Simulation summary

| formula | symmetry | case | method | remark | result |
|---|---|---|---|---|---|
| Ca3W2N6 | I4/mmm, tetragonal | -1% biaxial strain in the (001) plane | GGA-PBEsol | - | density of states within about 0.4 eV of the Fermi level 0.101 states/eV per atom; energy relative to the unstrained cell 3.146 meV/atom; mean in-plane stress, positive in tension -3.598 GPa |
| Sr2Pd4As3Bi | P-4m2 | - | LAK | doubtful: it includes the strain energy of another functional's geometry | formation energy -0.6 eV per atom |
| Cs2PdS2 | Cmc2_1, orthorhombic | -2.4% biaxial strain in the (100) plane | r²SCAN | - | calculated band gap 1.3 eV |
| Hf3TiO8 | Pmmm, orthorhombic | - | r²SCAN | - | longest distance from Ti to its first shell of neighbours 2.136 Å |